DFT results

Crystal & Symmetry & Method & B0 [GPa] & measured \\
\hline
GeSi7C8 & P3m1 & r2SCAN meta-GGA & 223 & - \\
Ti4TcO10 & I41/a & r2SCAN meta-GGA & 192 & - \\
TaMo₂C₃ & P6₃/mmc & DFT (PBEsol) & 359 & - \\
LaYN₂ & P4/nmm & r2SCAN+rVV10 & 130 & - \\
LuWC₂ & Fd3̄m & r2SCAN meta-GGA & 257 & - \\
Sr₂Hf₂Ta₄N₉ & C2/m & r2SCAN meta-GGA & 196 & - \\
Ba₅Ga₂ & Ibam & DFT (PBEsol) & 17 & - \\
Pt₃InSn₅ & C2/m & r2SCAN meta-GGA & 108 & - \\
Zr6Ni16Si7 & Fm-3m & r2SCAN meta-GGA & 205 & - \\
TaW₄ & R3̄m & r2SCAN meta-GGA & 297 & - \\
Cs₂Sc₆S₉ & P3̄1m & r2SCAN+rVV10 & 54 & - \\
MnHAsO₄·H₂O & P2₁ & r2SCAN+U+rVV10 & 48 & - \\
ReIr₃Pt₂ & P2/m & r2SCAN meta-GGA & 337 & - \\
BiMg₃Al₅Te₉ & P1 & r2SCAN meta-GGA & 29 & - \\
Li₃Zr₂Ir₄Te₁₂ & P2/m & r2SCAN+D4 & 36 & - \\
MgS & P6₃/mmc & r2SCAN meta-GGA & 80 & MgS (Fm-3m): bulk modulus = 78.9 GPa \\
LaGaSn & P3m1 & r2SCAN meta-GGA & 61 & - \\
NaHf4Cu2Si4P2Se2Cl & I4/mmm & r2SCAN+rVV10 & 77 & - \\
Ba3SiO4 & I4/mcm & r2SCAN meta-GGA & 62 & - \\
Pa2CCl & R-3m & r2SCAN+rVV10 & 113 & - \\
Sc₃CSb & Pm3̄m & r2SCAN+rVV10 & 109 & - \\
FeCoGa6 & Cmmm & DFT (PBEsol) & 116 & - \\
KTaO₂ & P6₃/mmc & r2SCAN meta-GGA & 163 & - \\
Cu₂WMoO₈ & P1̄ & DFT (PBEsol) & 100 & - \\